Calculations on trigonal YGeTaO6 (P312) with r2SCAN yield a compression modulus of 172 GPa.